At the HSEsol level, a two-dimensional structure of Bi2Te3 shows an ionization energy of 5.91 eV.
At the DFT (PBEsol) level, a sheet of SnTe shows an ionization energy of 3.96 eV.
According to r2SCAN meta-GGA, a two-dimensional structure of AuBr (under an in-plane biaxial strain of +2%) has an ionization energy of 5.58 eV.
At the MS2 level, a two-dimensional structure of Mo4Se7S (under an in-plane biaxial strain of +2%) (remark: doubtful) shows an ionization energy of 5.55 eV.
At the HSE06@PBE level, a two-dimensional structure of HfSSe shows an ionization energy of 6.29 eV.
At the DFT (PBE) level, a two-dimensional structure of WTeSe (under an in-plane biaxial strain of +1.5%) shows an ionization energy of 4.88 eV.
At the DFT (PBEsol) level, a sheet of PbSeO3 (+1.5% biaxial strain in its plane) shows an ionization energy of 5.99 eV.
At the r2SCAN meta-GGA level, a two-dimensional structure of BiSbS3 (remark: doubtful) shows an ionization energy of 6.25 eV.